Computed values

Q: What does derived from G0W0@HSE06 give for KCaBi (No. 129) (start: HSE06)?
A: The widening of HSE06's gap by G0W0 is 0.48 eV.

Q: What does r²SCAN give for Sc2Cl3 (No. 182)?
A: The density is 3.23 g/cm³, the energy above competing phases is 139 meV/atom, the cohesive energy is 4.28 eV/atom and the states at Fermi level is 0.18 per eV per atom.